Computed values

We ran HSE06@PBE on aluminum on the indium site in ordered In0.25Ga0.75Se (space group P3m1) (1 in 4) and found that its calculated largest energy gap near the Fermi level is 1.512 eV and its calculated electronic gap between occupied and empty levels is 1.512 eV.

When the (110) surface of chalcopyrite AgGaSe2 (space group I-42d) (6.3 Å film) is calculated with LDA, the electron affinity (EA) is 4.6 eV.

When germanium on the bismuth site in a sheet of BiSnSbSe4 (1 in 4) is calculated with GGA-PBE (remark: doubtful: it includes the strain energy of another functional's geometry), the substitution energy E_sub is 0.8 eV.

When Cd6Te3SSe2 (space group Cm) is calculated with PBE+D3(BJ), the atomic volume is 31 A^3/atom.

We ran LDA on the ordered ZnS0.75Se0.25 (11-20) surface (space group P3m1) (9.5 Å film) and found that its VBM depth below vacuum is 6.1 eV.

We ran LDA (VWN) on ScTh3As4 (space group Pm-3m) (remark: doubtful: it includes the strain energy of another functional's geometry) and found that its mixing energy relative to ThAs and ScAs in the Fm-3m structure is 81.09 meV per atom.

We ran PET-OMat-S (machine-learned potential) on the (010) surface of TaW (space group Cmme) (6.9 Å film) and found that its surface energy per unit area is 2.8 J/m^2.

We ran GGA-PBEsol on the neutral silicon vacancy in orthorhombic PtSi (space group Pnma) (32-atom cell, Si-rich) and found that its E_f is 1.0 eV.

When the CuAu-type InMg (110) surface (13.7 Å film) is calculated with GGA-PBEsol, the mean nearest-neighbour (NN) spacing is 3.147 angstrom, the film thickness (nucleus to nucleus) is 11.60 angstrom and the shortest interatomic distance is 3.147 angstrom.

When the FeSr2H6 (111) surface (space group Fm-3m) (4.3 Å film) is calculated with GGA-PBE (remark: doubtful), the electron affinity (EA) is 1.2 eV.

When V substituting for Zr (site 5 of 6) in Zr6Co4GeSi5 (space group Cm) (16.7% V) is calculated with GGA-PBEsol, the unit cell dimension a is 9.867 angstrom, the b is 3.824 angstrom, the cell parameter along the c axis is 12.59 angstrom, the average bond length at the dopant site (15 nearest neighbors) is 2.972 angstrom and the relative change in mean atomic volume is -3.084 %.

When Ni substituting for Fe in MnFe2Co (space group P2/m) (25% Ni) is calculated with GGA-PBE, the unit cell dimension a is 2.488 angstrom, the b is 4.036 angstrom, the cell parameter along the c axis is 4.716 angstrom, the average bond length at the dopant site (8 nearest neighbors) is 2.482 angstrom and the relative change in mean atomic volume is 2.288 %.